SiGe (F-43m) with Al on 0.926% of the Ge sites (2.2×10²⁰ cm⁻³) (ordered alloy, periodic array of neutral dopants, at the undoped r2SCAN lattice, no spin-orbit coupling) was studied in LAK on r2SCAN geometries (remark: the same calculation in HSE06 missed its lab check), where its calculated change in Eg on adding as many holes to the undoped host in jellium equals 0.004 eV, its optical effective mass of the undoped host with the same number of holes in a jellium background equals 0.305 m_0 and its unscreened plasma energy Ep of the host crystal with the same hole density compensated by jellium instead of dopant ions equals 0.991 eV.

The band of the torsion of OH bonded to Si (mixed with the bend of OH bonded to Hf; one mode per cell) at the reacting site after the step Hf-O-H* + SiH3(NiPr2) → Hf-O-SiH3* + HNiPr2 (earlier: HfCl4 binds at O-H and loses Cl as HCl, then H2O replaces the grafted group's Cl with OH, releasing HCl (three times)) on α-cristobalite SiO₂(101) slab bearing 4.9 single silanols (≡Si-OH) per square nanometer of surface (lateral cell size 1.6 nm²) was studied in PBEsol (remark: not checked against measurements; the product may have lower forms), where its infrared intensity per cell for polarization perpendicular to the surface equals 36 km/mol.

ion-pair production in the gas phase (e + PCl₂(NCO) → PCl(NCO)⁺ + Cl⁻ + e) was studied in B2GP-PLYP-D3(BJ)//ωB97X-D3(BJ) (remark: not checked against measurements), where its minimum energy thermochemically required for the reaction at 0 K equals 7.87 eV.

A Ga atom (bonded to 4 O; 3.70 Å from the defect) at an O vacancy holding one H (charge -1; as H on metal; the missing O was bonded to 1 In and 2 Zn; nearest metals Zn at 1.9 Å, In at 2.4 Å, Zn at 2.8 Å, Ga at 3.2 Å and Ga at 3.4 Å) in amorphous InGaZnO4 of low density (5.24 g/cm³) was studied in r2SCAN (remark: such values missed their lab check; a learned potential made the glass; metals trap two of the electrons, and in HSE06 such forms are almost never as stable as charge +1), where its C_Q (e²qQ/h) of ⁷¹Ga equals 13.4 MHz and its electric field gradient asymmetry parameter equals 0.83.

Within HSE06, amorphous In-Zn oxide (In:Zn = 1:5) (remark: a learned potential made the glass) is found to have an In character of the lowest unoccupied state of 13 %, a Zn character of the lowest unoccupied state of 42 % and an O character of the lowest unoccupied state of 45 %.

Within ωB97M-V//ωB97X-D3(BJ), the Al(NH₂)₂⁺ + NH₂ dissociation channel of isolated Al(NH₂)₃⁺ (remark: not checked against measurements) is found to have a dissociation energy (T = 0 K) of 2.18 eV.

A Mo-for-Si substitution in sinoite (disilicon dinitride oxide) was studied in r2SCAN with HSE06 band edges (remark: less sure for a partly filled d or f shell; the host's gap may be too narrow), where its trap level Et − Ev (−2/−1) equals 5.40 eV and its trap depth Ec − Et (−2/−1) equals 1.22 eV.

Within harmonic transition-state theory on RPBE//rev-vdW-DF2, the reaction CH3C(O)CHCCHC* → CH2C(O)CHCCHC* + H* on Ru(0001) is found to have a log₁₀ of the forward rate constant kf (s⁻¹) at 200 °C of 7.1, a log₁₀ of the forward rate constant kf (s⁻¹) at 300 °C of 8.0, a log₁₀ of the forward rate constant kf (s⁻¹) at 400 °C of 8.6 and a log10 kb (s⁻¹ per site, unit coverages) at 300 °C of 6.9.